compound	space group	method	remark	ΔH_mix relative to HgZn3S3Te (R3m) and HgZn3S3Se (R3m) [meV atom⁻¹]
Hg2Zn6S6TeSe	#6	r²SCAN	doubtful: it includes the strain energy of another functional's geometry	0.622